cubic Ag (space group Fm-3m), in shear on (001) along [110], other stresses relaxed; r²SCAN (remark: past the first instability in r2SCAN); shortest interatomic distance d(Ag–Ag) at the highest stress for pairs that were neighbours before straining: 2.8 Å; longest Ag–Ag bond length at peak stress (bonds as defined in the unstrained crystal): 3.21 Å